Computed values

Task: estimate the HSE06-D3(BJ)//r²SCAN+rVV10 result for the etch step (*O)2SiF(OH) + HF(g) + H2O(g) → (*O)SiF2(OH) + *OH + H2O(g) (HF breaking the Si-O back bond, with H2O as the proton's relay) on hydroxylated low-quartz SiO2(0001) with 9.7 geminal Si-OH per nm² (1.44 nm² slab cell) (remark: not checked against measurements; a better way to the gas may need less).
Answer: reaction energy of the product desorption step 0.59 eV

Task: estimate the rev-vdW-DF2//r²SCAN+rVV10 result for the etch step (*Si)SiCl3 + Cl(g) → *Si• + SiCl4(g) (Cl• breaking the last Si-Si back bond; once the site has reacted with 2 Cl2) on Si(100)-(2×1), with one Cl on each dimer atom (1.18 nm² cell) (remark: not checked against measurements; includes the strain of a crowded layer; its electronic state is in doubt).
Answer: reaction energy of the product desorption step 0.30 eV